DFT results

Compound	Space group	Functional	Remark	Energy of mixing ΔE_mix (reference states: SrNb3O6 and BaNb3O6, both in space group R3m) [meV atom⁻¹]
ordered Ba0.5Sr0.5Nb3O6	R3m, no. 160	DFT-PBE	doubtful: it includes the strain energy of another functional's geometry	-4.292